Ti4Cr2InSn in P-4m2, (100) surface by DFT (r2SCAN) → surface formation energy 1.7 J/m²
Co3H in P63/mmc, (0001) surface by DFT (r2SCAN) → surface formation energy 1.4 J/m²